DFT results

Calculations on tris(dimethylamino)silane adsorbed on a full inhibitor layer of aniline (bound by aniline → C6H6N* + ½ H2; 2.7 per nm²) on clean W(110) (slab cell with a surface area of 1.48 nm²) with r2SCAN+rVV10 yield a shortest Si–H distance between the molecule and an inhibitor (Si in the molecule, H in the inhibitor) of 2.94 Å, a height of the precursor's Si relative to the undisturbed layer's topmost non-H atom of 0.6 Å and a net QTAIM (Bader) charge of the adsorbed species of 0.00 e.
With transition-state theory on optB88-vdW//r2SCAN+rVV10, we obtain for the reaction [C6H6N]* + GaMe3 → Me* + [C6H6N]GaMe2 (GaMe3 = trimethylgallium) at a full inhibitor layer of aniline (bound by aniline + OH* → C6H6N* + H2O; 4.2 per nm²) on amorphous HfO2 film surface with an areal OH density of 6.7/nm² (1.19 nm² surface unit cell, gas-phase pressure of 10 Pa) (remark: not checked against measurements; from a constrained structure, not a true saddle; one patch of a glass that a learned potential made; with estimated vibrations) a log10 of the net turnover frequency in s⁻¹ at 150 °C, neglecting competing reactions of -18.5, a log10 of the net turnover frequency in s⁻¹ at 250 °C, neglecting competing reactions of -15.8 and a log10 of the net turnover frequency in s⁻¹ at 350 °C, neglecting competing reactions of -13.8.
Calculations on the reaction O-H* + SiH2I2 → O-SiHI2* + H2 at a full inhibitor layer of (dimethylamino)trimethylsilane (bound by SiMe3(NMe2) + H* → SiC3H9* + C2H7N; 2.8 per nm²) on amorphous SiO2 film surface with an areal OH density of 4.1/nm² (1.45 nm² surface unit cell, gas-phase pressure of 10 Pa) with transition-state theory on ωB97M-V//r2SCAN+rVV10 (remark: not checked against measurements; one patch of a glass that a learned potential made; the slab has a lower form; with estimated vibrations) yield a base-10 logarithm of the unimolecular rate constant from the adsorbed state in s⁻¹ at 400 °C of -4.3.
Calculations on the reaction HfCp2Me2 → Hf(C5H5)Me2* + C5H5* (HfCp2Me2 = bis(cyclopentadienyl)dimethylhafnium) at a full inhibitor layer of acetic acid (bound by AcOH → C2H3O2* + ½ H2; 7.6 per nm²), less one molecule per cell, on clean Ru(0001) (1.57 nm² surface unit cell, gas-phase pressure of 10 Pa) with transition-state theory on optB88-vdW//r2SCAN+rVV10 (remark: not checked against measurements; a surface atom is drawn up, over an unknown barrier; from a constrained structure, not a true saddle; its electronic state is in doubt; with estimated vibrations) yield a base-10 logarithm of the unimolecular rate constant from the adsorbed state in s⁻¹ at 250 °C of -45.2.
Calculations on tetrakis(tert-butoxo)hafnium adsorbed on OH-terminated 4H-SiC(0001) (one OH per surface Si atom) (1.80 nm² surface unit cell, gas-phase pressure of 10 Pa) with transition-state theory on HSE06-D3(BJ)//r2SCAN+rVV10 (remark: not checked against measurements; on the hexagonally stacked one of this polytype's two terraces) yield a log10 of the equilibrium fractional coverage by the intact molecule at 250 °C, ignoring reactions of -7.8.
Calculations on the reaction [C6H5N]H* + Ru(EtCp)2 → [C6H5N]Ru(EtCp)* + EtCpH (Ru(EtCp)2 = bis(ethylcyclopentadienyl)ruthenium) at a full inhibitor layer of aniline (bound by aniline → C6H6N* + H*; 2.7 per nm²) on bare Pnma-NiSi(010) (b < a, c) (1.13 nm² surface unit cell, gas-phase pressure of 10 Pa) with transition-state theory on rev-vdW-DF2//r2SCAN+rVV10 (remark: not checked against measurements; from a constrained structure, not a true saddle; other bonds change too; the final products' energy is unknown; the slab has a lower form; with estimated vibrations) yield a log10 of the net turnover frequency in s⁻¹ at 150 °C, neglecting competing reactions of -34.3, a log10 of the net turnover frequency in s⁻¹ at 250 °C, neglecting competing reactions of -28.0 and a log10 of the net turnover frequency in s⁻¹ at 350 °C, neglecting competing reactions of -23.7.
With transition-state theory on r2SCAN+rVV10, we obtain for the reaction AlH3(NMe3) → AlH3* + NMe3* (AlH3(NMe3) = trihydrido(trimethylamine)aluminium) on TiN (100), bare (1.16 nm² surface unit cell, gas-phase pressure of 10 Pa) (remark: this method missed its lab check on sticking probabilities; a lower path may exist; its electronic state is in doubt; the saddle may be that of another motion) an Arrhenius activation energy at 250 °C, relative to the adsorbed state of 0.58 eV, a base-10 logarithm of the Arrhenius A factor for reaction from the adsorbed precursor state in s⁻¹ at 250 °C of 13.9, a base-10 logarithm of the unimolecular rate constant from the adsorbed state in s⁻¹ at 250 °C of 8.3, a log10 of the back-reaction rate constant in s⁻¹ at 250 °C of 6.2 and a base-10 logarithm of the per-site forward rate in s⁻¹ at 250 °C, assuming no reverse reaction of 4.4.
Calculations on the reaction MoCl5 → MoCl4* + Cl* at a full inhibitor layer of 1,3-diisopropylimidazol-2-ylidene (bound by IiPr → C9H15N2* + ½ H2; 2.0 per nm²) on clean Mo(110) (1.54 nm² surface unit cell, gas-phase pressure of 10 Pa) with transition-state theory on r2SCAN+rVV10 (remark: not checked against measurements; each molecule is taken to wait as the bound ion; from a constrained structure, not a true saddle; the adsorbed precursor is ionized, so this holds only at about one per cell; the product can fall back, so it assumes a further step that takes 1 s; the reference layer relaxed to a lower form; with estimated vibrations) yield a log10 of the net turnover frequency in s⁻¹ at 250 °C, neglecting competing reactions of 1.8, a log10 of the net turnover frequency in s⁻¹ at 400 °C, neglecting competing reactions of 1.1 and a log10 of the net turnover frequency in s⁻¹ at 550 °C, neglecting competing reactions of 0.7.
Calculations on the reaction N-H* + SiCl4 → N-SiCl3* + HCl on amorphous Si3N4 surface with 4.3 NH2 nm⁻² and 4.3 NH nm⁻² (1.16 nm² surface unit cell, gas-phase pressure of 10 Pa) with transition-state theory on ωB97M-V//r2SCAN+rVV10 (remark: r2SCAN+rVV10 missed its lab check on sticking probabilities; a lower path may exist; an adduct forms first, over the path's highest saddle; its edge-sharing tetrahedra may be unusually reactive; one patch of a glass that a learned potential made; the slab has a lower form) yield a base-10 logarithm of the reactive sticking coefficient, 250 °C of -2.1.
Calculations on the reaction MoOCl3* + H2 → MoHOCl2* + HCl on Cu2O(100) terminated by 5.6 bridging OH per nm² (native Cu oxide model) with the chemisorbed product of MoOCl4 at O-H*, namely O-MoOCl3*, after HCl is eliminated (1.43 nm² surface unit cell, gas-phase pressure of 10 Pa) with transition-state theory on rev-vdW-DF2//r2SCAN+rVV10 (remark: not checked against measurements; the precursor's own reaction is doubtful) yield an Arrhenius activation energy at 250 °C, relative to the adsorbed state of 0.99 eV, a base-10 logarithm of the unimolecular rate constant from the adsorbed state in s⁻¹ at 250 °C of 0.2, a log10 of the back-reaction rate constant in s⁻¹ at 250 °C of 11.9, an Arrhenius activation energy for desorption of the gaseous product at 250 °C of 0.24 eV, a log10 of the first-order rate constant for desorption of the gaseous product in s⁻¹ at 250 °C of 12.5 and a base-10 logarithm of the reactive sticking coefficient, 250 °C of -12.2.
Calculations on the reaction HfCp(OMe)3 → C8H13HfO3* + H* (by C-H scission; HfCp(OMe)3 = (cyclopentadienyl)trimethoxohafnium) on bare C54-phase TiSi2(001) (slab cell with a surface area of 1.57 nm²) with r2SCAN+rVV10 (remark: other bonds change too; the slab has a lower form) yield a C–H separation at the saddle point for the bond that breaks of 1.55 Å, a lower bound on the magnitude of the imaginary vibrational frequency at the transition state of 1128 cm⁻¹ and a zero-point vibrational energy (ZPVE) correction to the transition-state energy vs separated reactants of -0.11 eV.
With transition-state theory on r2SCAN+rVV10, we obtain for bis(ethylbenzene)molybdenum adsorbed on amorphous InGaZnO4 with 6.9 OH per nm² (1.16 nm² cell) (remark: not checked against measurements; an electron probably moves on adsorption; one patch of a glass that a learned potential made; the slab has a lower form) an Arrhenius E_des for intact molecular desorption at 250 °C of 1.22 eV, a log10 of the frequency factor for molecular desorption in s⁻¹ at 250 °C of 18.2, a base-10 logarithm of the rate constant for desorption of the intact molecule in s⁻¹ at 150 °C of 3.6, a base-10 logarithm of the rate constant for desorption of the intact molecule in s⁻¹ at 250 °C of 6.4, a base-10 logarithm of the rate constant for desorption of the intact molecule in s⁻¹ at 350 °C of 8.3 and a base-10 logarithm of the rate constant for desorption of the intact molecule in s⁻¹ at 450 °C of 9.6.
With optB88-vdW//r2SCAN+rVV10, we obtain for tricarbonyl(trimethylenemethane)ruthenium adsorbed on a full inhibitor layer of (dimethylamino)trimethylsilane (bound by SiMe3(NMe2) + H* → SiC3H9* + C2H7N; 2.8 per nm²) on hydroxylated wurtzite ZnO(0001) (5.6 bridging OH/nm²) (slab cell with a surface area of 1.44 nm²) (remark: not checked against measurements; the polar slab has an unscreened field) a molecular adsorption energy, E(surface + molecule) − E(surface) − E(molecule) of -0.51 eV.
With r2SCAN+rVV10, we obtain for the reaction C2H5O* → C2H4O + H* at a full inhibitor layer of ethanol (bound by EtOH → C2H5O* + ½ H2; 5.4 per nm²) on clean Co(0001) (slab cell with a surface area of 1.47 nm²) a C–H separation at the saddle point for the bond that breaks of 1.63 Å, an O-Co interatomic distance at the TS geometry (min. of 3 bonds broken in the reaction) of 2.02 Å, a longest of the 3 scissile O–Co bond lengths in the TS geometry of 2.11 Å, a lower bound on the magnitude of the imaginary vibrational frequency at the transition state of 881 cm⁻¹ and a ZPE correction to Ea of -0.19 eV.
With rev-vdW-DF2//r2SCAN+rVV10, we obtain for tetrakis(dimethylamido)hafnium adsorbed on a full inhibitor layer of 3-hexyne (bound by hexyne + H* → C6H11*; 2.7 per nm²), less one molecule per cell, on amorphous MoO3 with 4.1 OH per nm² (a model of molybdenum's native oxide) (1.46 nm² cell) (remark: not checked against measurements; one patch of a glass that a learned potential made) a molecular adsorption energy, E(surface + molecule) − E(surface) − E(molecule) of -0.94 eV.
With RPBE//r2SCAN+rVV10, we obtain for the reaction Hf(NMe2)4 → Hf(NMe2)3* + NMe2* (Hf(NMe2)4 = tetrakis(dimethylamido)hafnium) on TiC (100), bare (slab cell with a surface area of 1.21 nm²) (remark: not checked against measurements) a ΔE, separated reactants → adsorbed products, annealed surface of 1.26 eV.
With r2SCAN+rVV10, we obtain for the reaction C2H5O* + H2 → EtOH + H* at a full inhibitor layer of ethanol (bound by EtOH + OH* → C2H5O* + H2O; 3.4 per nm²) on model native oxide of W: a-WO3, 4.1 OH nm⁻² (slab cell with a surface area of 1.46 nm²) (remark: one patch of a glass that a learned potential made) a dTS(H–O) of the bond formed in the reaction of 1.30 Å, a dTS(H–W) of the bond formed in the reaction of 1.84 Å, an interatomic H–H distance at the TS for a bond that breaks of 0.94 Å, an O–W separation at the saddle point for the bond that breaks of 2.08 Å, a lower bound on the magnitude of the imaginary vibrational frequency at the transition state of 1029 cm⁻¹ and a zero-point vibrational energy (ZPVE) correction to the transition-state energy vs separated reactants of 0.14 eV.
With transition-state theory on r2SCAN+rVV10, we obtain for the reaction [C2H5O]* + HfCl4 → Cl* + [C2H5O]HfCl3 at a full inhibitor layer of ethanol (bound by EtOH → C2H5O* + ½ H2; 7.8 per nm²), less one molecule per cell, on bare cubic TaN(100), distorted (1.54 nm² cell, gas at 10 Pa) (remark: not checked against measurements; a higher saddle may lie on the way; an unconfirmed saddle; its electronic state is in doubt; the ideal slab's distortion is peculiar to this cell; with estimated vibrations) an Arrhenius activation energy at 250 °C, relative to the adsorbed state of 2.51 eV, a base-10 logarithm of the Arrhenius A factor for reaction from the adsorbed precursor state in s⁻¹ at 250 °C of 11.6 and a base-10 logarithm of the unimolecular rate constant from the adsorbed state in s⁻¹ at 250 °C of -12.6.
Calculations on RuO4 adsorbed on Cu(100) with a c(2×2) Cl overlayer at half-monolayer coverage in fourfold hollows (slab cell with a surface area of 1.01 nm²) with rev-vdW-DF2//r2SCAN+rVV10 (remark: not checked against measurements) yield a molecular adsorption energy, E(surface + molecule) − E(surface) − E(molecule) of -0.26 eV.
Calculations on the reaction O-H* + AlMe2(OiPr) → O-AlMe(OiPr)* + CH4 (AlMe2(OiPr) = isopropoxodimethylaluminium) at a full inhibitor layer of (dimethylamino)trimethylsilane (bound by SiMe3(NMe2) + H* → SiC3H9* + C2H7N; 2.7 per nm²) on amorphous Al2O3 film surface with an areal OH density of 7.2/nm² (1.11 nm² surface unit cell, gas-phase pressure of 10 Pa) with transition-state theory on rev-vdW-DF2//r2SCAN+rVV10 (remark: not checked against measurements; one patch of a glass that a learned potential made; the slab has a lower form; with estimated vibrations) yield a base-10 logarithm of the unimolecular rate constant from the adsorbed state in s⁻¹ at 250 °C of -0.4.
Calculations on the reaction N-H* + RuO4 → N-RuO3(OH)* on Si(100)-2×1 fully covered by H–Si–Si–NH2 dimers with the same orientation along the row (slab cell with a surface area of 1.18 nm²) with rev-vdW-DF2//r2SCAN+rVV10 (remark: not checked against measurements) yield a reaction energy from the separated reactants to the adsorbed products of 0.23 eV.
Calculations on the reaction MoO2Cl2 → MoO2Cl* + Cl* at a full inhibitor layer of acetic acid (bound by AcOH → C2H3O2* + ½ H2; 7.2 per nm²), less one molecule per cell, on clean Pt(111) (slab cell with a surface area of 1.67 nm²) with r2SCAN+rVV10 (remark: an inhibitor lifts off the surface, over an unknown barrier; includes a rearrangement of the surface; the inhibitors move aside, over an unknown barrier) yield a Bader atomic charge of the Pt atom taking part in the reaction, at the transition state of 0.11 e, a Bader atomic charge of the Mo atom taking part in the reaction, at the transition state of 2.62 e and a Bader atomic charge of the Cl atom taking part in the reaction, at the transition state of -0.42 e.
Calculations on the reaction Ru(acac)(CO)2* + H2 → RuH(CO)2* + Hacac on hydroxylated monoclinic ZrO2(-111), with 4.5 bridging OH per nm², carrying the product of Ru(acac)2(CO)2 → Ru(acac)(CO)2* + acac* (1.33 nm² cell) with optB88-vdW//r2SCAN+rVV10 (remark: not checked against measurements; a higher saddle may lie on the way; the precursor's own reaction is doubtful) yield a ΔE‡ (from the adsorbed state) of 1.41 eV and an ETS − E(separated reactants) of 1.28 eV.
Calculations on the reaction O-H* + MoOCl4 → O-MoOCl3* + HCl on rutile SnO2(110) bearing 4.7 on-top (terminal) OH and 4.7 bridging OH per square nanometre (slab cell with a surface area of 1.29 nm²) with r2SCAN+rVV10 (remark: other bonds change too; sensitive to the slab's thickness; the saddle covers only an earlier part of the step; the saddle covers only part of the step; the saddle may be that of another motion) yield a Bader atomic charge of the H atom taking part in the reaction, at the transition state of 0.63 e, a Bader atomic charge of the Mo atom taking part in the reaction, at the transition state of 2.53 e and a Bader atomic charge of the Cl atom taking part in the reaction, at the transition state of -0.69 e.